{"compound": "La2NiPdN", "space_group": "P4/mmm", "method": "r2SCAN", "colour CIELAB (L*)": 76, "colour CIELAB (a*)": -1, "colour CIELAB (b*)": 5, "colour CIELAB (C*)": 6}